Simulation summary

DFT-HSE06 gives Ti on the B site in cubic boron monoarsenide (F-43m) (neutral, 1 unpaired electron, Ti relaxed off the site, like an interstitial beside a vacancy) (remark: its small supercell probably lowers the symmetry; rough, as its electronic state depends on the k-points) a Ti–As distance (5th nearest As among the neighbors of Ti and of its original site) of 2.61 Å, a radial force constant for the 5th shortest Ti–As contact (counting As atoms neighbouring Ti or its unrelaxed site) of 6.0 eV/Å², a Ti–As distance (6th nearest As among the neighbors of Ti and of its original site) of 2.62 Å, a radial force constant for the 6th shortest Ti–As contact (counting As atoms neighbouring Ti or its unrelaxed site) of 4.9 eV/Å², a Ti–As distance (7th nearest As among the neighbors of Ti and of its original site) of 3.91 Å and a radial force constant for the 7th shortest Ti–As contact (counting As atoms neighbouring Ti or its unrelaxed site) of 0.5 eV/Å².
DFT-HSE06 gives Ti on the Ga site in cubic gallium monoarsenide (charge +1) (remark: from a small supercell, whose images affect the defect strongly) a Ti-As bond length (4 nearest As atoms) of 2.47 Å and a Ti–As bond-stretching force constant (4 nearest As neighbours) of 7.3 eV/Å².
DFT-r2SCAN predicts that Ti on In's site in zinc-blende InAs (F-43m) (charge +1) has a Ti-As bond length (4 nearest As atoms) of 2.50 Å.